Ru(dmbd)(CO)3 adsorbed on Ru(0001) precovered with 7.5 CO per nm², 1.59 nm² cell, dmbd: 2,3-dimethylbutadiene | RPBE//rev-vdW-DF2 (remark: the same calculation in rev-vdW-DF2 missed its lab check on clean surfaces; a ligand is bound by another atom than usual; an adsorbed state may be short-lived) | E_ads − E_ads(clean surface), positive if weaker 1.62 eV